DFT results

Mn$_4$Pd$_7$Pt (P$\bar{1}$) by r2SCAN -> plasma frequency 4.23 eV, rms Fermi velocity 4.95 ×10⁵ m/s, resistivity times mean free path 14.7 ×10⁻¹⁶ Ω m², lowest plasma frequency 3.64 eV, highest plasma frequency 4.79 eV, resistivity times mean free path along best axis 12.3 ×10⁻¹⁶ Ω m²
Tl$_3$NpGe$_2$Se$_6$ (C2/m) by r2SCAN+rVV10 -> net moment 0.00 μB/atom
Co5Zn3 (Cmmm) by r2SCAN -> electrons per atom (filled shells, Co 3d) 7.8, band centre from the Fermi level (filled shells, Co 3d) -2.79 eV, electrons per atom (filled shells, Zn 3d) 10, band centre from the Fermi level (filled shells, Zn 3d) -7.79 eV
monoclinic K$_2$SnCl$_6$ by r2SCAN with spin–orbit coupling -> valence spin splitting 0.00 meV, valence spin splitting coefficient α 0.00 eV Å, conduction spin splitting 0.00 meV, conduction spin splitting coefficient α 0.00 eV Å